With PBEsol (partly with r2SCAN force constants) + T-matrix and Boltzmann transport, we obtain for a Li-on-Zn substitution (LiZn) in rhombohedral ZnInGaO<sub>4</sub> (R3m) (orientationally averaged, ordered configuration, 1×10²⁰ cm⁻³ defects in the -1 charge state, without scattering by free carriers) (remark: the same calculation in r2SCAN missed its lab check on dopants that give free carriers; the defect's scattering is probably a little low; the real, disordered material conducts heat much less well) a lattice thermal conductivity κ<sub>L</sub> at 300 K for a boundary mean free path of 20 nm of 4.94 W/m-K, a lattice thermal conductivity κ<sub>L</sub> at 300 K for a boundary mean free path of 100 nm of 8.59 W/m-K and a lattice thermal conductivity κ<sub>L</sub> at 300 K for a boundary mean free path of 1000 nm of 14.7 W/m-K. Calculations on AlEt3 adsorbed on dried amorphous SiO2, with strained, exposed Si and 1.4 free OH per nm² (coverage 0.69 per nm², intact) with r2SCAN+rVV10 (remark: one small patch, and a learned potential made the glass; the surface is metastable, as it has a lower form; at best metastable, as a reacted form is lower in r2SCAN+rVV10) yield a distortion energy of the surface on adsorption of 0.10 eV, a deformation energy of the adsorbate of 0.25 eV, an adsorbate-surface interaction energy E<sub>int</sub> at the adsorbed geometry of -1.56 eV and a nonlocal correlation contribution to the adsorption energy (dispersion) of -0.45 eV. With HSE06 ΔSCF on r2SCAN+rVV10 geometries, we obtain for an O atom (bonded to C, and to Hf of the surface) of intact adsorbed CF3COOH on amorphous HfO<sub>2</sub> with 6.7 OH groups/nm² (adsorbate coverage of 0.84 per nm²) (remark: not checked against measurements; one small patch, and a learned potential made the glass; at best metastable, as a reacted form is lower; a bond of the surface opens) an O 1s core-level shift (CLS) from the line of O bound to C in gas-phase CF<sub>3</sub>COOH of -3.57 eV. Calculations on a C atom (bonded to 3 H and S) of intact adsorbed MeSH on bare Ru(0001) (coverage 0.99 per nm²) with RPBE ΔSCF on r2SCAN+rVV10 geometries (remark: its lab check passed, but had no case like this; at best metastable, as a reacted form is lower) yield a C 1s core-level binding energy (CLBE, Fermi-level reference, aligned to one measured peak) of 284.94 eV. Calculations on the etch step (*Si)2SiF2 + HF(g) → (*Si)SiF3 + *SiH (HF breaking the Si-Si back bond; once the site has reacted with 1 F2) on dimer-reconstructed Si(100)-(2×1) surface with each dimer atom capped by one F (A = 1.18 nm² per surface cell) with transition-state theory on ωB97M-V//r2SCAN+rVV10 with a CCSD(T) cluster correction (remark: r2SCAN+rVV10 missed its lab check on barriers) yield a base-10 logarithm of the forward rate per unoccupied site in s⁻¹, from the gas at 1 Torr, 25 °C of -20.6, a base-10 logarithm of the forward rate per unoccupied site in s⁻¹, from the gas at 1 Torr, 250 °C of -10.6, a base-10 logarithm of the forward rate per unoccupied site in s⁻¹, from the gas at 1 Torr, 600 °C of -5.2, a log10 of the rate constant (s⁻¹) from the adsorbed state at 25 °C of -15.6, a log10 of the rate constant (s⁻¹) from the adsorbed state at 250 °C of -3.7 and a log10 of the rate constant (s⁻¹) from the adsorbed state at 600 °C of 2.6.